r2SCAN+rVV10 gives an isolated slab with 8 metal-atom layers built from bulk ferroelectric Pca21 ZrO2 in the (101) orientation (polar axis c, with 1 × (NH2⁻ added on the positive face and H⁺ added on the negative face) per 37 Å² cell) (remark: the same calculation in HSE06 missed its lab check; sensitive to the arrangement of H; the k-mesh can miss a band edge) a bulk-based ionization potential (IP) of the positive polar face of 6.35 eV and an ionisation energy I from bulk Ev at the surface with negative bound charge of 6.17 eV.